Calculated properties

formula; case; theory; remark; energy of the crystal that it was cut from relative to the bulk monoclinic (P21/c) phase [meV per cation]
unsupported 6-cation-layer ZrO2 (100) slab cleaved from the cubic Fm-3m phase; bare, held to its symmetry; HSE06 on r2SCAN+rVV10 geometries; not checked against measurements; 169.9
a free-standing (101) film of 2 cation layers cut from tetragonal (P42/nmc) HfO2; indexed on a 3.6 × 3.6 × 5.2 Å cell, with 4 × (O replaced by 2 F) on each face per 45 Å² cell; LDA on r2SCAN+rVV10 geometries; not checked against measurements; 114.6
a free-standing (001) film of 6 cation layers cut from polar orthorhombic (Pca21) Hf0.5Zr0.5O2; polar axis c, Hf and Zr in alternate planes, with 2 × (O added as a peroxide) on each face per 26 Å² cell, faces named by its polarization as cut; one-shot HSE06 on r2SCAN+rVV10 orbitals and geometries; not checked against measurements; 66.7